DFT results

When a neutral Br interstitial in Li4Cl3Br [C2/m] (under +3% of biaxial strain in the (001) plane ({311} on the underlying cubic axes), 32-atom cell) is calculated with HSE06, the calculated widest gap near the Fermi level is 4.312 eV, the calculated gap between filled and empty levels is 1.863 eV, the net spin moment of the cell is 1 μB and the largest spin moment on one atom is 0.402 μB.

We ran LDA on As substituting for P in MgCdPI [P3m1] (under -1% of biaxial strain in the (0001) plane (on the ordered crystal's own axes), 1 in 9) (remark: doubtful) and found that its calculated widest gap near the Fermi level is 0.600 eV.

When a two-dimensional (2D) nanosheet of Mo4Se5S3 [Cm] (1 layer) is calculated with r2SCAN+D3(BJ), the cleavage energy is 0.43 J/m2.

We ran PBE on WMoO6 [P4mm] and found that its lattice constant a is 5.324 Å and its lattice constant c is 4.077 Å.

We ran vdW-DF on a sheet of Pd3P2S8 [P-3m1] (3 layers) and found that its ionization potential is 6.13 eV.

When CdMgAl4O8 [F-43m] is calculated with PBEsol, the electron effective mass is 0.34 m_e.

We ran PBE on neutral V_Rh in RhPt2 [P-3m1] (under +1.5% of biaxial strain in the (0001) plane ({111} on the underlying cubic axes), 27-atom cell) and found that its density of states within about 0.4 eV of the Fermi level is 1.637 states/eV per atom.

We ran r2SCAN on the (001) surface of PdNiSi2 [P2_1/m] (11.9 Å film) and found that its work function is 4.64 eV.

When S_Cl in CaCdPCl [Pmm2] (25% S) is calculated with RPBE+D3 (remark: doubtful), the net spin moment of the cell is 0.001 μB and the largest spin moment on one atom is 0.000 μB.

When a two-dimensional (2D) nanosheet of Sn3SSe5 is calculated with PBEsol (remark: doubtful), the electron affinity is 5.20 eV.

We ran PBE+D3(BJ) on a sheet of 3R-NbSe2 [R3m] (4 layers) and found that its cleavage energy is 0.64 J/m2.

We ran PBE on the (010) surface of YbZrSi2 [Amm2] (4.1 Å film) (remark: doubtful) and found that its density of states within about 0.2 eV of the Fermi level is 0.815 states/eV per atom.